Calculated properties

Task: estimate the r2SCAN result for an orthorhombic SrLaInO4(410) slab (Pnma).
Answer: surface energy 0.99 J/m²

Task: estimate the RPBE result for a monoclinic Hg2InBi5(001) slab (Cm).
Answer: surface energy 0.01 J/m²